Compound & Symmetry & Case & Theory & Remark & Mean density of states in a window of roughly ±0.2 eV centred on E$_{F}$ [states/eV per atom] \\
\hline
V$_{3}$Mo$_{2}$Ru (110) surface & P4/mmm & 4.3 Å film & r²SCAN+SOC & doubtful & 1.229 \\
SrAu$_{3}$ (11$\bar{2}$0) surface & R$\bar{3}$m & 11.7 Å film & WC & - & 0.351 \\
YbCdSn (10$\bar{1}$0) surface & P$\bar{6}$2m & 19.4 Å film & HSE03 & doubtful & 0.266 \\
La3CoAl3Si2 & - & (10-10) film, about 12 Å thick (on the ordered crystal's own axes), with Sc for the outermost La & hybrid DFT (HSE06) & - & 0.420 \\